DFT results

When Br8HgNpTl2 (space group P2/m) is calculated with r2SCAN+U, the calculated minimum direct energy gap is 1.73 eV and the calculated E_g^SOC is 1.64 eV.